Calculated properties

Within EAM (force field), Fe<sub>3</sub>Pb (space group P6<sub>3</sub>/mmc) (remark: without LO-TO splitting) is found to have a highest zone-center phonon of 215 cm-1.
LaYO<sub>3</sub> (space group P2<sub>1</sub>/m) was studied in DFT (r2SCAN) (remark: without LO-TO splitting), where its highest zone-center phonon equals 549 cm-1.
Within DFT (PBEsol), CaRh2GaSi (space group I4mm) (at 5 GPa) is found to have a lowest optical phonon at the zone centre (negative if imaginary) of 158.7 cm⁻¹.
Within DFT (r2SCAN), InB<sub>4</sub>NAs<sub>4</sub> (space group R3m) is found to have a formation energy of -0.13 eV/atom.
Sc<sub>4</sub>PN<sub>3</sub> (space group Pm-3m) was studied in hybrid DFT (HSE06), where its volume equals 13.3 Å³/atom.
Within DFT (PBEsol), Ga<sub>2</sub>SiS (space group I-42d) is found to have a volume of 21.7 Å³/atom.
Mg<sub>4</sub>Au<sub>4</sub>GaHg<sub>3</sub> (space group P-43m) was studied in DFT (r2SCAN) (remark: doubtful), where its density of states within about 0.4 eV of the Fermi level equals 0.409 states/eV per atom.
Within DD-r²SCANH, CsHI<sub>2</sub> (space group C2/c) is found to have a calculated smallest direct gap of 6.562 eV.
L21 TaNi<sub>2</sub>Al (fixed HfNi<sub>2</sub>Al cell) was studied in DFT (r2SCAN), where its density of states within about 0.2 eV of the Fermi level equals 0.583 states/eV per atom, its mean Fermi velocity equals 3.630 10⁵ m/s, its largest spin moment on one atom equals 0.000 μB, its Drude plasma energy (mean over directions) equals 4.106 eV and its resistivity times mean free path, ρλ (mean over directions) equals 12.28 10⁻¹⁶ Ω m².
Within hybrid DFT (HSE06), Cd<sub>2</sub>HgBeS<sub>4</sub> (space group Pmm2) (remark: without LO-TO splitting) is found to have a highest zone-center phonon of 522 cm-1.
GaAlAs2 (space group Pmm2) was studied in DFT (r2SCAN), where its calculated smallest direct gap equals 1.628 eV.
Within revTPSS, ScZr<sub>3</sub>Ga<sub>2</sub> (space group P-4m2) is found to have a calculated band gap of 0.00 eV.
InGa<sub>2</sub>NAs<sub>2</sub> (space group Imm2) (strained +1.12% in shear between [100] and [001]) was studied in r²SCAN+SOC, where its density of states within about 0.2 eV of the Fermi level equals 0.043 states/eV per atom, its energy relative to the unstrained cell equals 0.443 meV/atom and its shear stress equals 0.635 GPa.
In<sub>2</sub>Ga<sub>4</sub>AlN<sub>7</sub> (space group Imm2) was studied in hybrid DFT (HSE06), where its calculated band gap equals 1.94 eV.
Within DFT (r2SCAN), Ba<sub>4</sub>SnP (space group P4/mmm) is found to have a formation energy of -0.86 eV/atom.
Within vdW-DF3-opt2, Cs2PtCl2Br2 (space group Pmm2) (-3% biaxial strain in the (001) plane) is found to have a volume of 36.2 Å³/atom.